Crystal; Symmetry; System; Method; Remark; Result; experimental value
TiSn2S6; C2/m; sheet, 1 layer; DFT-LDA; -; cleavage energy 0.30 J/m2; -
NbCo2; Fd-3m; neutral Co vacancy, 24-atom cell, Co-rich; GGA-PBEsol; -; formation energy 2.28 eV; -
HfTaB2; P4/mmm; (110) surface, 9.3 Å film; r²SCAN+rVV10; doubtful: it includes the strain energy of another functional's geometry; surface energy 2.55 J/m2; -
WNb(010); Cmmm, no. 65; 13.7 Å film; GGA-PBE; -; "mean distance to the nearest neighbour 2.757 Å; distance between the film's outermost nuclei 11.45 Å; shortest distance between two atoms 2.684 Å"; -
calcite-type GaBO3; -; Zn substituting for B, 1 in 8; GGA-PBE; -; substitution energy 6.11 eV; -
PtPdSi₂; Pmc2₁, no. 26; neutral Pd antisite on the Si site (Pd_Si) (next to 4 Pd, 2 Pt and 2 Si), 32-atom cell, from the pure elements; PET-OMAD-S (machine-learned potential); -; formation energy 0.62 eV; -
germanium carbide; P3m1, no. 156; C-site B (B_C) (site 4 of 5), 1 in 20; r²SCAN+D3(BJ)-ATM; doubtful; substitution energy 0.91 eV; -
TiSnSe₄; P2/m, no. 10; atomically thin sheet, 1 layer; GGA-PBE; -; work function 5.58 eV; -
HfZr₂NbN₄; P6̄m2, no. 187; N-site C (C_N) (next to 3 Nb and 3 Zr), 1 in 16; GGA-PBEsol; -; density of states within about 0.4 eV of the Fermi level 0.310 states/eV per atom; -
FeCoNi₂(110); Pmmm, no. 47; 6.0 Å film; GGA-PBEsol; -; "density of states within about 0.2 eV of the Fermi level 0.931 states/eV per atom; spin polarisation near the Fermi level -69.36 %; largest spin moment on one atom 2.805 μB"; -
SnSiO₄; Cmmm, no. 65; -; GGA-PBEsol; -; calculated band gap 2.11 eV; -
KNaSe; F4̄3m, no. 216; Se-site P (P_Se), 1 in 8; r²SCAN; -; "lattice constant a 7.302 Å; mean distance from the doped site to its 8 nearest neighbours 3.173 Å; change in volume per atom 0.296 %"; -
Ge2Si; P21/m; P substituting for Si, 1 in 8; PET-OMat-S (machine-learned potential); -; substitution energy 0.15 eV; -
Cd₄S₂TeSe; Pm, no. 6; -; PET-MAD-S 1.6+D3(BJ) (machine-learned potential); -; volume 28.0 Å³/atom; -
GeSiO₄; Cmmm, no. 65; O-site F (F_O) (next to 1 Ge and 2 Si), 1 in 16; GGA-PBE; -; "lattice constant a 6.137 Å; lattice constant b 6.381 Å; lattice constant c 2.856 Å; mean distance from the doped site to its 3 nearest neighbours 2.080 Å; change in volume per atom 4.375 %"; -
NbWS₂Se₂; P6̄m2, no. 187; -; vdW-DF-cx; -; density of states within about 0.4 eV of the Fermi level 0.401 states/eV per atom; -
zirconium trichloride; P6₃/mcm, no. 193; Zr-site vanadium, 1 in 6; PBE+D3(BJ); -; "density of states within about 0.4 eV of the Fermi level 0.197 states/eV per atom; spin polarisation near the Fermi level 21.81 %; net spin moment of the cell 2.55 μB; largest spin moment on one atom 2.108 μB"; -
In₂Al₃Sb₅(112̄0); R3m, no. 160; 9.0 Å film; GGA-PBE; -; electron affinity 3.92 eV; -
ScTi3N4; R-3m; -; GGA-PBE; -; "density of states within about 0.4 eV of the Fermi level 0.365 states/eV per atom; shear modulus (Hill average) 181.3 GPa; Young's modulus (Hill average) 440.2 GPa; elastic constant C11 490.9 GPa; elastic constant C12 132.1 GPa; elastic constant C13 144.4 GPa"; -
GeSi₃; P6̄m2, no. 187; Si-site In (In_Si) (next to 1 Ge and 3 Si), 1 in 24; PET-OMat-S (machine-learned potential); -; substitution energy 1.12 eV; -
ScAg₂Al(110); Fm3̄m, no. 225; 9.2 Å film; GGA-PBEsol; -; work function 4.07 eV; -
rock-salt zirconium nitride; Fm3̄m, no. 225; -; GGA-PBEsol; -; "density of states within about 0.2 eV of the Fermi level 0.329 states/eV per atom; mean Fermi velocity 10.30 10⁵ m/s"; -
otavite (CdCO3); R-3c; -; GW (G₀W₀@PBE); -; calculated band gap 4.90 eV; -
low quartz (silica); -; (0001) face, 11.0 Å film; PET-OMat-S (machine-learned potential); -; surface energy 2.23 J/m2; SiO2 (quartz, P3121): mean surface energy 0.78 J/m² (powder)